Calculated properties

According to optB86b-vdW, WO2Br2 (Fmm2, #42) has an atomic volume of 22.5 A^3/atom.
According to HSE06, ZnAlSbSe (Pmm2) has an atomic volume of 26.2 A^3/atom.